Computed values

Task: estimate the PET-OMAD-S (machine-learned potential) result for NbPtS2TeSe in P1 (P1 order with 60% unlike pairs) (remark: doubtful: it includes the strain energy of another functional's geometry).
Answer: configurational energy relative to the ordered P1 structure containing 80% unlike pairs 1.328 meV per atom